First-principles data

α-cristobalite SiO2(101) with 4.9 single silanols per nm², reaction O-WF3(OH)2* + H2O → O-WF2(OH)3* + HF (co-reactant's ligand exchange; following O-H* + WF6 → O-WF5* + HF and then O-WF5* + H2O → O-WF4(OH)* + HF and then O-WF4(OH)* + H2O → O-WF3(OH)2* + HF; the grafted W is bonded to one O of the surface), 1.63 nm² cell by HSE06-D3(BJ)//r2SCAN+rVV10 with a ωB97M-V cluster correction (remark: not checked against measurements) -> adsorption energy E_ads of the reactant (negative = exothermic) -0.82 eV, energy of the separated products relative to the separated reactants 0.41 eV, energy of the adsorbed products relative to the separated reactants, prior to desorption -0.10 eV, volatile by-product desorption energy 0.50 eV
gaseous AsHI, name: hydridoiodoarsenic by binary-encounter-Bethe (BEB) theory on G0W0 levels//ωB97X-D3(BJ) (remark: this method missed its lab check) -> peak value of the total electron ionisation cross-section Q_ion 10.5 Å²
bare W(110) surface, Cl atom (bonded to Ta, and to 2 W of the surface; one of 2 alike) of intact adsorbed TaCl5, coverage 0.88 per nm² by RPBE ΔSCF on r2SCAN+rVV10 geometries (remark: its lab check passed, but had no case like this; partly dissociated, with a bond stretched by over 18%; at best metastable, as a reacted form is lower) -> Cl 2p3/2 core-level binding energy relative to EF (calibrated against one experimental peak) 199.19 eV
sinoite (Si2N2O), (B_Si + O_N) complex, charge +1, spin 1/2, about C1 symmetry, nucleus: Si with 1 O at 1.61 Å and 3 N at 1.70 to 1.84 Å, 1.84 Å from the atom with the most spin by HSE06 (remark: the isotropic part lacks core polarization) -> isotropic HFCC of ²⁹Si 23.8 MHz, anisotropic HF interaction constant b for ²⁹Si (defined by A∥ = a + 2b) 0.33 MHz
AuAl2 (Fm-3m), Pt_Al by RPBE on r2SCAN geometries (remark: not checked against measurements) -> defect formation energy of dissolved Pt, chemical potentials fixed by bulk Pt and bulk Al 0.31 eV
the reaction Al(CH3)2Cl* → Al(CH3)2* + Cl* on Al/Ni-terminated NiAl(110) precovered with 3.2 PF3 per nm², 0.94 nm² cell by harmonic transition-state theory on rev-vdW-DF2 (remark: this method missed its lab check on clean surfaces' barriers; no saddle was found on the path; may be too fast, as any rise to the separated fragments isn't counted) -> log10 of the reactive sticking coefficient at 300 °C, neglecting site blocking by the layer -0.2
outward migration of boron at the Ir(211) stepped surface, 1.4 B atoms/nm², from its most stable site 2.15 to 4.3 Å deep to that up to 2.15 Å deep by rev-vdW-DF2 + harmonic transition-state theory (remark: not checked against measurements) -> common logarithm of the first-order rate constant (s⁻¹) at 200 °C -4.8, common logarithm of the first-order rate constant (s⁻¹) at 300 °C -1.7, common logarithm of the first-order rate constant (s⁻¹) at 400 °C 0.6
Sb at the Σ7 (21-30)[0001] symmetric tilt grain boundary in hcp Ru, one solute atom per 0.61 nm² by PBEsol (remark: only its sign in r2SCAN was checked against measurements; the host has moments that may be an artifact) -> change in Griffith work of interfacial separation per solute atom (Rice-Wang, negative if embrittling), solute at the energetically preferred site on either fracture surface -1.99 eV
aqueous hydrolysis of the Si-O bond of the silicon cluster model Si(SiH3)3-OH, 3 further explicit waters, in pure water, associative path by PBE0-D3(BJ)/SMD//B3LYP-D4 (remark: this method missed its lab check) -> maximum Gibbs energy rise from the reactants or any minimum to a later transition state at 25 °C 95.1 kJ mol⁻¹, log₁₀(k_TST/s⁻¹) per bond (pure H₂O, 25 °C) -3.9
HfSiO4 (I41/amd), K_Si, with the pure elements as reservoirs by r2SCAN with HSE06 band edges (remark: not converged with the cell's size; not checked against measurements) -> formation energy with the Fermi level at midgap 10.71 eV, energetically most favorable charge state, Fermi level halfway between VBM and CBM -3 e
(11-20) face of 4H-SiC, initially bare, after uptake of 14.9 S per square nanometre, removal of one surface atom as CS2(g), 1.07 nm² cell by rev-vdW-DF2//r2SCAN+rVV10 (remark: not checked against measurements; a rebuilt layer, which a real surface needn't reach; an upper bound) -> removal energy at the easiest site found, with any ligands taken from the surface 2.83 eV
MoF6 adsorbed on bare hexagonal La2O3(0001), coverage 0.83 per nm², intact by rev-vdW-DF2//r2SCAN+rVV10 (remark: not checked against measurements; partly dissociated, with a bond stretched by over 18%; at best metastable, as a reacted form is lower in r2SCAN+rVV10; a bond of the surface opens) -> Ead (negative values indicate attraction to the surface) -2.49 eV